{"compound": "interstitial O solute at the Σ33 (-2 -13 5)/(-3 -3 2) asymmetric grain boundary of bcc Mo, θ = 33.6°", "system": "stability rank 18 (of 90 sites, from the most stable down) by ML interatomic potential, 0.72 solute atoms per nm² of area", "method": "PBEsol", "remark": "not checked against measurements", "binding energy relative to the solute's most stable bulk Mo site, negative when bound [eV]": -2.00}